DFT results

Lu₂NaF₇ (space group Cmm2, orthorhombic) / HSE06 / computed electronic band gap 8.45 eV
ZrAg₂Sr₂S₅ (space group C2/m, monoclinic) / r2SCAN / ρ 4.73 g/cm3 / E_hull (compound itself excluded from the hull) 13 meV atom⁻¹ / E_coh per atom 4.54 eV per atom
CdMg₄Te₅ (space group R3m, rhombohedral) / r2SCAN / ρ 4.13 g/cm3 / E_hull (compound itself excluded from the hull) 2 meV atom⁻¹ / E_coh per atom 2.89 eV per atom
TiNb2C3 (space group C2/m) / r2SCAN, at 300 K with vibrations / r2SCAN volume at room temperature including vibrational effects 11.00 Å^3/atom
Al₃La₄O₁₀ (space group I4/mmm, tetragonal) / r2SCAN+rVV10 / E_f -3.60 eV per atom
PtSrO₃ (space group Pm-3m, cubic) / r2SCAN / width of the energy window where the principal components of Re ε differ in sign 0.00 eV / C* 40 / CIELAB lightness 62.2 / CIELAB a* 17 / b* 36 / plasma energy (minimum over polarisation directions) 4.28 eV
Mg₄TeSe₃(11-20) (space group R3m, rhombohedral) / r2SCAN / surface energy σ 0.46 J/m²
Y₃O₄Cl (space group Cmcm, orthorhombic) / r2SCAN / bulk modulus B0 111 GPa
CaZn4Se5 (space group P3m1) / HSE06 (remark: without LO-TO splitting) / ω_max(Γ) 296 cm-1
LiTbSb2 (space group P4/nmm) / r2SCAN / ρ 6.93 g/cm3 / E_hull (compound itself excluded from the hull) 11 meV atom⁻¹ / N(EF) 0.23 per eV per atom
InScS₃ (space group Fddd, orthorhombic), temperature: 300 / Boltzmann equation in r2SCAN+rVV10 / mean κ_lat at room temperature obtained by solving the phonon Boltzmann equation with r2SCAN force constants 2.07 W/m·K / average phonon broadening relative to mode frequency at room temperature from the BTE with the r2SCAN functional 3.50 % / relative coherence contribution to the lattice thermal conductivity at room temperature (BTE, r2SCAN) 16.07 %
VTaSr₂O₆ (space group I4/m, tetragonal) / HSE06 (remark: without scattering by spins) / κL along a at room temperature (HSE06, BTE) 4.31 W/m·K / HSE06 phonon thermal conductivity in the b direction at room temperature from Boltzmann transport theory 4.31 W/m·K / lattice part of the thermal conductivity parallel to c at room temperature (Boltzmann transport theory, HSE06 hybrid DFT) 5.31 W/m·K / direction-averaged LTC in the isotopically pure limit at room temperature (phonon BTE at the HSE06 level) 4.65 W/m·K / lattice thermal conductivity (LTC) along the highest-LTC direction, HSE06-BTE, 300 K 5.31 W/m·K
TaCu₃Te₂S₂ (space group Cmm2, orthorhombic) / HSE06 / magnetization M 0.00 μ_B/atom
Lu₃P₂Se (space group P-3m1, trigonal) / r2SCAN / volume per atom 21.4 Å^3/atom
CaZr4O9 (space group P4/n) / HSE06 / magnetization M 0.00 μ_B/atom
Ga₅CoTb (space group P4/mmm, tetragonal) / PBEsol / ρ 8.08 g/cm3 / E_hull (compound itself excluded from the hull) -4 meV atom⁻¹ / N(EF) 0.27 per eV per atom